Computed values

| Crystal | Symmetry | System | Functional | Remark | Surface energy [J/m2] |
|---|---|---|---|---|---|
| OsPtSi | Pnma | (1 0 0) surface | r²SCAN | - | 2.12 |
| La4Lu | I4/m | (100) surface | r2SCAN+rVV10 | - | 1.06 |
| CaScRh<sub>2</sub> | Fm-3m | (3 3 1) surface | r²SCAN | - | 1.43 |
| RaPd2P2 | P4/mmm | (001) surface | r²SCAN | - | 0.69 |
| BaSeS | P-1 | (1 0 1) surface | r2SCAN+rVV10 | - | 0.44 |
| NiAs-type TiS | - | (10-10) surface | GGA-PBE | - | 1.06 |
| ThPt3Al2 | P6/mmm | (21-32) surface | r2SCAN+rVV10 | - | 1.71 |
| LiBaPtGe | P2<sub>1</sub>/m | (1 0 0) surface | GGA-PBE | - | 0.44 |
| Ca<sub>3</sub>Au | Pnma | (0 1 0) surface | GGA-PBE | - | 0.49 |
| antiperovskite Ca<sub>3</sub>SnO | - | (1 0 0) surface | GGA-PBE | - | 0.93 |
| beta-GaS | P63/mmc | (0001) surface | r2SCAN+rVV10 | - | 0.13 |
| Cr<sub>2</sub>N | P-31m | (10-11) surface | r²SCAN | - | 1.96 |
| Ir6Sn5B2 | P-62m | (10-10) surface | r²SCAN | - | 1.26 |
| WSiO<sub>5</sub> | Cc | (0 1 0) surface | r2SCAN+rVV10 | - | 2.17 |
| Th<sub>2</sub>Ir | P6/mmm | (21-30) surface, another cut of the same face | r2SCAN+rVV10 | perhaps lowered by a distortion | 1.09 |
| HfZrBi | P4/nmm | (0 0 1) surface | r2SCAN+rVV10 | - | 0.44 |